Calculated properties

HfO2 in the tetragonal P42/nmc structure with Sr replacing 3.12% of the cations, charge-balanced by vacancies on 1.56% of the O sites, epitaxially strained to the (111) plane of the polar phase at -3% biaxial strain, in its own lowest-energy orientation, single Hf31SrO63 SQS; r2SCAN+rVV10 (remark: the tetragonal cell is distorted, and is tetragonal only on average); effective coordination number of Sr: 6.6; average bond length of Sr: 2.434 Å; effective coordination number of Hf: 6.4; average bond length of Hf: 2.118 Å; effective coordination number of O: 3.3; average bond length of O: 2.123 Å
Pca2₁ Hf0.5Zr0.5O2 with 3.12% Sr on cation sites, compensated by vacancies on 1.56% of O sites, (111) growth plane, -1% biaxial strain, disorder represented by a single quasi-random Zr16Hf15SrO63 supercell; r2SCAN+rVV10; effective coordination number of Sr: 6.3; average bond length of Sr: 2.434 Å; effective coordination number of Hf: 6.7; average bond length of Hf: 2.122 Å; effective coordination number of Zr: 6.7; average bond length of Zr: 2.137 Å